Computed values

Within rev-vdW-DF2, the reaction Ru(CH3)Cp(CO)2(g) + 5 NH3(g) → Ru(s) + 5 HCN(g) + 2 CO(g) + 7 H2(g) + CH4(g) (remark: this method missed its lab check, putting depositions too far uphill) is found to have an electronic energy change of the reaction, ΔE of 11.01 eV, a reaction Gibbs energy at 200 °C with all gaseous species at partial pressures of 1 bar of 3.37 eV, a reaction Gibbs energy at 300 °C with all gaseous species at partial pressures of 1 bar of 2.16 eV and a reaction Gibbs energy at 400 °C with all gaseous species at partial pressures of 1 bar of 0.93 eV.
Within rev-vdW-DF2, the reaction Mo(acac)3(g) + 1/4 Al(CH3)3(g) → Mo(s) + 1/4 Al(acac)(CH3)2(g) + 5/2 CH3CHCHC(CH3)O(g) + 3/2 CO2(g) (acac: acetylacetonate) (remark: this method missed its lab check, putting depositions too far uphill) is found to have an electronic energy change of the reaction, ΔE of 1.59 eV, a reaction Gibbs energy at 200 °C with all gaseous species at partial pressures of 1 bar of -0.98 eV, a reaction Gibbs energy at 300 °C with all gaseous species at partial pressures of 1 bar of -1.48 eV and a reaction Gibbs energy at 400 °C with all gaseous species at partial pressures of 1 bar of -1.98 eV.
the reaction Ti(CH3)Cl3(g) + 7/2 SiH4(g) → TiSi2(s) + 3/2 SiCl2(g) + 13/2 H2(g) + CH4(g) was studied in rev-vdW-DF2 (remark: this method missed its lab check, putting depositions too far uphill), where its electronic energy change of the reaction, ΔE equals 0.55 eV, its reaction Gibbs energy at 200 °C with all gaseous species at partial pressures of 1 bar equals -1.94 eV, its reaction Gibbs energy at 300 °C with all gaseous species at partial pressures of 1 bar equals -2.42 eV and its reaction Gibbs energy at 400 °C with all gaseous species at partial pressures of 1 bar equals -2.92 eV.
the reaction Ir(acac)3(g) + Al(C2H5)3(g) → IrAl(s) + 3 CH2CCHCCH(g) + 3 C2H4(g) + 6 H2O(g) (acac: acetylacetonate) was studied in r2SCAN+rVV10//rev-vdW-DF2 (remark: this method missed its lab check, putting depositions too far uphill), where its electronic energy change of the reaction, ΔE equals 12.62 eV, its reaction Gibbs energy at 200 °C with all gaseous species at partial pressures of 1 bar equals 3.94 eV, its reaction Gibbs energy at 300 °C with all gaseous species at partial pressures of 1 bar equals 2.31 eV and its reaction Gibbs energy at 400 °C with all gaseous species at partial pressures of 1 bar equals 0.69 eV.
Within RPBE//rev-vdW-DF2, the reaction Ir(EtCp)(chd)(g) + 69/2 H2O2(g) → Ir(s) + 13 CO2(g) + 43 H2O(g) (chd: 1,3-cyclohexadiene) (remark: this method missed its lab check, putting depositions too far uphill) is found to have an electronic energy change of the reaction, ΔE of -110.09 eV, a reaction Gibbs energy at 200 °C with all gaseous species at partial pressures of 1 bar of -124.15 eV, a reaction Gibbs energy at 300 °C with all gaseous species at partial pressures of 1 bar of -126.93 eV and a reaction Gibbs energy at 400 °C with all gaseous species at partial pressures of 1 bar of -129.63 eV.
the reaction Pt(acac)2(g) + SiH4(g) → PtSi(s) + 2 CH3C(O)CHCCH2(g) + H2(g) + 2 H2O(g) (acac: acetylacetonate) was studied in rev-vdW-DF2 (remark: this method missed its lab check, putting depositions too far uphill), where its electronic energy change of the reaction, ΔE equals 0.79 eV, its reaction Gibbs energy at 200 °C with all gaseous species at partial pressures of 1 bar equals -1.84 eV, its reaction Gibbs energy at 300 °C with all gaseous species at partial pressures of 1 bar equals -2.35 eV and its reaction Gibbs energy at 400 °C with all gaseous species at partial pressures of 1 bar equals -2.87 eV.
the reaction 1/2 [ScCl3]2(g) + 3 [AlI3]2(g) + 6 H2(g) → Al3Sc(s) + 3 AlClI2(g) + 12 HI(g) was studied in rev-vdW-DF2 (remark: this method missed its lab check, putting depositions too far uphill), where its electronic energy change of the reaction, ΔE equals 14.31 eV, its reaction Gibbs energy at 200 °C with all gaseous species at partial pressures of 1 bar equals 9.78 eV, its reaction Gibbs energy at 300 °C with all gaseous species at partial pressures of 1 bar equals 8.95 eV and its reaction Gibbs energy at 400 °C with all gaseous species at partial pressures of 1 bar equals 8.13 eV.
the reaction RhCp(CO)2(g) → Rh(s) + 5/2 C2H2(g) + 2 CO(g) was studied in optB88-vdW//rev-vdW-DF2 (remark: this method missed its lab check, putting depositions too far uphill), where its electronic energy change of the reaction, ΔE equals 6.37 eV, its reaction Gibbs energy at 200 °C with all gaseous species at partial pressures of 1 bar equals 3.45 eV, its reaction Gibbs energy at 300 °C with all gaseous species at partial pressures of 1 bar equals 2.91 eV and its reaction Gibbs energy at 400 °C with all gaseous species at partial pressures of 1 bar equals 2.36 eV.